First-principles data

formula  system  method  remark  insertion energy (from the gas phase, negative when bound) [eV]
Al2SiO5 in non-crystalline form  one He atom, most stable location in one simulation box, center-to-nearest-atom distance in undisturbed glass: 2.63 Å, shortest contact: He···O 2.65 Å  rev-vdW-DF2 on r2SCAN+rVV10 geometries  not checked against measurements; a learned potential made the glass  0.00